{"formula": "In2TiO5", "sg": "Pnma", "xc": "r2SCAN", "⟨q_Bader⟩(In) [e]": 1.97, "⟨q_Bader⟩(Ti) [e]": 2.34, "⟨q_Bader⟩(O) [e]": -1.26}